DFT results

We ran HSE on hexagonal MoWN4 (P-6m2, no. 187) ((11-20)-plane biaxial strain: +2%) and found that its lattice strain perpendicular to the (11-20) planes is -1.189 %. We ran r²SCAN on trigonal Ni3CuAl2 (P3m1, no. 156) ((11-20)-plane biaxial strain: -1.2%) and found that its lattice strain perpendicular to the (11-20) planes is 1.102 %.